monoclinic P21/c Hf0.5Zr0.5O2 with 3.12% cation-site Sr doping and 1.56% of O sites vacant for charge compensation, film constrained in plane to the (001) net of the polar phase, biaxially strained by +3%, own lowest-energy orientation, alloy modeled by one Zr16Hf15SrO63 SQS
functional: r2SCAN+rVV10
effective coordination number (ECN) of Sr: 5.7
mean bond distance of Sr to its bonded neighbours: 2.399 Å
effective coordination number (ECN) of Hf: 6.5
mean bond distance of Hf to its bonded neighbours: 2.127 Å
effective coordination number (ECN) of Zr: 6.5
mean bond distance of Zr to its bonded neighbours: 2.143 Å

polar o-Hf0.5Zr0.5O2 with 6.25% of the cations replaced by Sr and 3.12% of the O sites left vacant as compensation, (001) epitaxial film, -2% biaxial strain, alloy modeled by one Hf15Zr15Sr2O62 SQS
functional: r2SCAN+rVV10
effective coordination number (ECN) of Sr: 6.0
mean bond distance of Sr to its bonded neighbours: 2.437 Å
effective coordination number (ECN) of Hf: 6.6
mean bond distance of Hf to its bonded neighbours: 2.111 Å
effective coordination number (ECN) of Zr: 6.5
mean bond distance of Zr to its bonded neighbours: 2.124 Å